1. InGaSTe2 (Cc): GGA-PBEsol (remark: doubtful) total (electronic + ionic) dielectric constant 13